Simulation summary

Calculations on a neutral argon interstitial (Ar_i) in HgCrF6 (R-3, rhombohedral) (vs. pure elements, 32 atoms/cell) with r2SCAN (remark: doubtful) yield a defect formation enthalpy ΔH_f of 1.50 eV.
With r²SCAN-L, we obtain for a neutral hydrogen interstitial (H_i) in Au5In3 (Cmcm, orthorhombic) (supercell of 32 atoms, under gold-rich conditions) (remark: doubtful: it includes the strain energy of another functional's geometry) a defect formation enthalpy ΔH_f of 0.62 eV.
With PBEsol, we obtain for a neutral copper interstitial (Cu_i) in Ba2CuAuO4 (P4/mmm, tetragonal) (vs. pure elements, 32 atoms/cell) (remark: doubtful) a defect formation enthalpy ΔH_f of 0.06 eV.
Calculations on a neutral sulfur vacancy (V_S) (3-fold site) in Ni4AuS8 (F-43m, cubic) (vs. pure elements, 26 atoms/cell) with PBEsol yield a defect formation enthalpy ΔH_f of 0.74 eV.
Calculations on a neutral palladium vacancy (V_Pd) (4-fold site) in AgPd2AuO4 (P2/m, monoclinic) (vs. pure elements, 24 atoms/cell) with OFR2 (remark: doubtful: it includes the strain energy of another functional's geometry) yield a defect formation enthalpy ΔH_f of 2.34 eV.
Calculations on a neutral zirconium vacancy (V_Zr) (8-fold site) in ScZr3Sn2 (P-4m2, tetragonal) (vs. pure elements, 24 atoms/cell) with PBEsol yield a defect formation enthalpy ΔH_f of 1.14 eV.
Calculations on a neutral tellurium interstitial (Te_i) in Mo4SSe6Te (P3m1, trigonal) (vs. pure elements, 48 atoms/cell) with SCAN (remark: doubtful: it includes the strain energy of another functional's geometry) yield a defect formation enthalpy ΔH_f of 3.18 eV.
Calculations on a neutral titanium vacancy (Vac_Ti) (14-fold site) in Ti2V5W5 (P3m1, trigonal) (vs. pure elements, 36 atoms/cell) with PBEsol yield a defect formation enthalpy ΔH_f of 3.40 eV.
Calculations on a neutral silver-on-palladium antisite defect (Ag_Pd) in Pd2AgZn (P4/mmm, tetragonal) (vs. pure elements, 32 atoms/cell) with PBEsol yield a defect formation enthalpy ΔH_f of 0.47 eV.
Calculations on a neutral germanium vacancy (V_Ge) in SrPdRuGe2 (I-4m2, tetragonal) (vs. pure elements, 25 atoms/cell) with PBEsol yield a defect formation enthalpy ΔH_f of 2.91 eV.
With MACE-MPA-0 (machine-learned potential), we obtain for a neutral calcium vacancy (V_Ca) in Ca3YAu4 (Im-3m, cubic) (vs. pure elements, 32 atoms/cell) a defect formation enthalpy ΔH_f of 1.94 eV.
With r2SCAN, we obtain for a neutral Te vacancy in LiCu3TiTe4 (P-43m) (36-atom cell, from the pure elements) a defect formation enthalpy ΔH_f of 3.83 eV.
With BLYP, we obtain for a neutral iron interstitial (Fe_i) in CaRuFeP2 (I-4m2, tetragonal) (vs. pure elements, 25 atoms/cell) (remark: doubtful: it includes the strain energy of another functional's geometry) a defect formation enthalpy ΔH_f of 3.82 eV.
With r²SCAN+rVV10, we obtain for a neutral arsenic interstitial (As_i) in B6P5As (Cm, monoclinic) (vs. pure elements, 24 atoms/cell) (remark: doubtful: it includes the strain energy of another functional's geometry) a defect formation enthalpy ΔH_f of 9.03 eV.
With r2SCAN, we obtain for a neutral iron-on-barium antisite defect (Fe_Ba) in Ba2FeTaO6 (P4/mmm, tetragonal) (vs. pure elements, 30 atoms/cell) (remark: not the ground state) a defect formation enthalpy ΔH_f of 5.28 eV.
Calculations on a neutral lithium interstitial (Li_i) in CuGaSiSe4 (I-4, tetragonal) (vs. pure elements, 35 atoms/cell) with HSE06 (remark: doubtful: it includes the strain energy of another functional's geometry) yield a defect formation enthalpy ΔH_f of 0.11 eV.